rutile stannic oxide [#136], Zn_Sn defect, 1/8 substitution / DD-r2SCANH / calculated max. energy gap near EF: 2.444 eV / calculated HOMO-LUMO energy gap ΔEHL: 0.761 eV / net μ_spin per cell: 2 μB / highest spin moment of any atom: 0.309 μB; vs lab value: undoped SnO2 (P42/mnm): band gap = 3.6 eV (bulk)
MgPd6Ga8 [R-3], (0001) surface, 10.3 Å film / MS-PBEl / WF: 4.37 eV
Sc₅Si₃ [#193] / r²SCAN / electronic DOS in a window of about ±0.4 eV centered on the Fermi energy: 0.600 states/eV per atom
MgLa2Y [P4mm], (110) surface, 10.4 Å film / MS-B86bl / electronic DOS in a window of about ±0.2 eV centered on the Fermi energy: 1.360 states/eV per atom